{"formula": "TiNbZn6", "sg": "P4/mmm", "xc": "GGA-PBEsol", "computed bandgap [eV]": 0.00}
{"formula": "Cd6Te5S", "sg": "I222", "xc": "DFT-LDA", "computed bandgap [eV]": 0.00}
{"formula": "CuSnS3", "sg": "R-3", "case": "-2.25% uniaxial strain along [0001]", "xc": "r2SCAN+D3(BJ)", "computed bandgap [eV]": 0.00}
{"formula": "NaCaLaBr6", "sg": "P3", "xc": "HSE", "computed bandgap [eV]": 5.05}